Computed values

TiNb5CN5 (P3m1), at 8 GPa | PW91 | near-Fermi-level density of states (DOS, window half-width ≈ 0.4 eV): 0.424 states/eV per atom
Co3NiSi8 (Cmmm), +1% biaxial strain in the (001) plane | LDA | near-Fermi-level density of states (DOS, window half-width ≈ 0.4 eV): 0.267 states/eV per atom | strain energy E_s: 2.418 meV/atom | ⟨σ_∥⟩ (tension positive): 3.281 GPa